At the r2SCAN level, Ni3RhSi4 in Pmn21 shows a B_0 of 189 GPa.

According to r2SCAN, FO3TbTi in P21/c has a B_0 of 148 GPa.

At the r2SCAN level, spinel Fe2MnO4 shows a B_0 of 171 GPa. Measurements on Fe2MnO4 (Fd-3m) find a bulk modulus of 185 GPa (spinel).

At the r²SCAN+U level, wolframite-type MnMoO4 in P2/c shows a B_0 of 129 GPa.

According to r²SCAN+rVV10, MgSc2S4 in Fd-3m has a B_0 of 78 GPa.

At the r2SCAN level, C4NTi8 in R-3m shows a B_0 of 184 GPa.

According to r2SCAN, CoNbSi in Pnma has a B_0 of 235 GPa.

At the r2SCAN level, Mn5Ge in Cmmm shows a B_0 of 73 GPa.